{"formula": "As₂Te₂S", "sg": "R3̄m", "xc": "r2SCAN+rVV10", "bulk modulus B [GPa]": 37}
{"formula": "Ba₂Ni₂Ge₂N", "sg": "C2/m", "xc": "r2SCAN", "formation enthalpy [eV/atom]": -0.56}
{"formula": "As₂TeSe₂", "sg": "C2/m", "experiment": "As2TeSe2 (amorphous): optical gap 1.0 eV (298 K, photon energy where absorption coefficient is about 8 cm-1, optical transmission)", "xc": "r2SCAN+rVV10", "calculated smallest direct gap [eV]": 0.84, "calculated E_gap with SO coupling [eV]": 0.66}
{"formula": "K2NiSe2", "sg": "Immm", "xc": "r2SCAN+rVV10", "VB1–VB2 splitting [eV]": 0.49}